Calculated properties

Compound  Case  Functional  Remark  ⁷¹Ga quadrupole coupling constant (C_Q) [MHz]
amorphous form of InGaZnO4  Ga atom (bonded to 4 O at 1.82 to 1.98 Å), pristine structure from quench run 5  r2SCAN with semicore states  such values missed their lab check; a learned potential made the glass  29.4